Calculated properties

Formula  Space group  Functional  Result
Al2La6Rh  P-62m  r2SCAN  field gradient Vzz (Al) 2.81 ×10²¹ V/m²; field gradient's asymmetry (Al) 0.08; quadrupole coupling size (Al) 9.95 MHz; highest NQR line (Al) 2.98 MHz
Al11IrMg17  Cm  r2SCAN  field gradient Vzz (Ir) -3.67 ×10²¹ V/m²; field gradient's asymmetry (Ir) 0.05; quadrupole coupling size (Ir) 72.3 MHz; highest NQR line (Ir) 36.2 MHz
Cu6Au2Ge  P2/m  r2SCAN  field gradient Vzz (Au) -7.97 ×10²¹ V/m²; field gradient's asymmetry (Au) 0.42; quadrupole coupling size (Au) 105 MHz; highest NQR line (Au) 54.2 MHz
AuGa2LaPd  P4/nmm  r2SCAN  field gradient Vzz (Au) 2.61 ×10²¹ V/m²; field gradient's asymmetry (Au) 0.00; quadrupole coupling size (Au) 34.6 MHz; highest NQR line (Au) 17.3 MHz
6H-Ba3InIr2O9  -  r2SCAN  field gradient Vzz (Ir) 32.2 ×10²¹ V/m²; field gradient's asymmetry (Ir) 0.00
Au2Cu8Ni  C2/m  r2SCAN  field gradient Vzz (Au) -1.96 ×10²¹ V/m²; field gradient's asymmetry (Au) 0.31
Ba6Sr8Ir  R-3  r2SCAN  field gradient Vzz (Ba) 2.28 ×10²¹ V/m²; quadrupole coupling size (Ba) 13.0 MHz; highest NQR line (Ba) 7.25 MHz; field gradient Vzz (Ir) 0.93 ×10²¹ V/m²; field gradient's asymmetry (Ir) 0.00
Au2CaGaZn  I-4m2  r2SCAN  field gradient Vzz (Au) -16.6 ×10²¹ V/m²; field gradient's asymmetry (Au) 0.46
Au2Ca5Cd  I4/mcm  r2SCAN  field gradient Vzz (Au) -10.7 ×10²¹ V/m²; field gradient's asymmetry (Au) 0.07; quadrupole coupling size (Au) 141 MHz; highest NQR line (Au) 70.7 MHz
Ga2Pd6Pt  Fmmm  r2SCAN  field gradient Vzz (Pt) 7.15 ×10²¹ V/m²; field gradient's asymmetry (Pt) 0.46
AuCa4Ga  C2/c  r2SCAN  field gradient Vzz (Au) 18.2 ×10²¹ V/m²; field gradient's asymmetry (Au) 0.17; quadrupole coupling size (Au) 240 MHz; highest NQR line (Au) 121 MHz
AuPd2Y8  C2/m  r2SCAN  field gradient Vzz (Au) -5.35 ×10²¹ V/m²; field gradient's asymmetry (Au) 0.99
AuCo3Sb12  R-3  r2SCAN+rVV10  field gradient Vzz (Au) -1.38 ×10²¹ V/m²; field gradient's asymmetry (Au) 0.00
LaO6OsSr2  P2_1/c  r2SCAN  field gradient Vzz (Os) 2.17 ×10²¹ V/m²; field gradient's asymmetry (Os) 0.64; quadrupole coupling size (Os) 45.2 MHz; highest NQR line (Os) 24.1 MHz
La3CoRh  P21/m  r2SCAN  field gradient Vzz (Co) -3.57 ×10²¹ V/m²; field gradient's asymmetry (Co) 0.02; quadrupole coupling size (Co) 36.2 MHz; highest NQR line (Co) 7.76 MHz; field gradient Vzz (Rh) -8.38 ×10²¹ V/m²; field gradient's asymmetry (Rh) 0.42
AuLaZn2  Cmcm  r2SCAN  field gradient Vzz (Au) 25.3 ×10²¹ V/m²; field gradient's asymmetry (Au) 0.38
Cl8Cs3HgK3  R-3m  r2SCAN+rVV10  field gradient Vzz (Hg) 1.98 ×10²¹ V/m²; field gradient's asymmetry (Hg) 0.00; quadrupole coupling size (Hg) 18.5 MHz; highest NQR line (Hg) 9.26 MHz
IrLa2  P-3m1  r2SCAN+rVV10  field gradient Vzz (Ir) -2.16 ×10²¹ V/m²; field gradient's asymmetry (Ir) 0.00
Ir2VZn  P4/mmm  r2SCAN  field gradient Vzz (Ir) 18.0 ×10²¹ V/m²; field gradient's asymmetry (Ir) 0.00
AuNiRhSc  Pmmm  r2SCAN  field gradient Vzz (Au) 12.3 ×10²¹ V/m²; field gradient's asymmetry (Au) 0.68
Ir3SiY2  R-3m  r2SCAN  field gradient Vzz (Ir) 23.2 ×10²¹ V/m²; field gradient's asymmetry (Ir) 0.89; quadrupole coupling size (Ir) 458 MHz; highest NQR line (Ir) 258 MHz
AsAuEu  P6_3/mmc  r2SCAN  field gradient Vzz (Eu) -0.41 ×10²¹ V/m²; quadrupole coupling size (Eu) 9.02 MHz; highest NQR line (Eu) 2.71 MHz; field gradient Vzz (Au) 39.1 ×10²¹ V/m²; field gradient's asymmetry (Au) 0.00
Y2RhPt  Amm2  r2SCAN  field gradient Vzz (Pt) 16.9 ×10²¹ V/m²; field gradient's asymmetry (Pt) 0.04
AuBa2Pt  P2_1/m  r2SCAN  field gradient Vzz (Pt) 10.4 ×10²¹ V/m²; field gradient's asymmetry (Pt) 0.07; field gradient Vzz (Au) 17.4 ×10²¹ V/m²; field gradient's asymmetry (Au) 0.33; quadrupole coupling size (Au) 230 MHz; highest NQR line (Au) 117 MHz